DFT results

one-shot HSE06 on r2SCAN+rVV10 orbitals and geometries predicts that a free-standing (112) slab of tetragonal (P42/nmc) ZrO2 with 8 cation layers (indexed on a 3.6 × 3.6 × 5.2 Å cell, with 5 H2O taken up on each face per 37 Å² cell) (remark: the same calculation in r2SCAN+rVV10 missed its lab check; it may have no barrier to the lower form; only metastable) has an E_surf (mean of both faces, relative to the crystal and free H2O at 0 K) of -0.52 J/m2 and a ΔE_ads per H2O vs. the bare slab (exothermic if negative) of -0.980 eV.
one-shot HSE06 on r2SCAN+rVV10 orbitals and geometries gives a freestanding HfO2 membrane with (011) faces and 8 cation layers, derived from the polar oIII polymorph (Pca2_1) (polar axis c, at +3% biaxial strain, with 1 × (OH⁻ added on the positive face and H⁺ added on the negative face) per 39 Å² cell) (remark: not checked against measurements) an E_surf (mean of both faces, relative to the equally strained crystal and free H2O at 0 K) of 1.17 J/m2, an energy relative to the bulk monoclinic (P21/c) phase without strain and free H2O at 0 K of 491.4 meV per cation and an E_rel of the parent bulk at equal strain (ref. unstrained bulk m-phase, P21/c) of 132.1 meV per cation.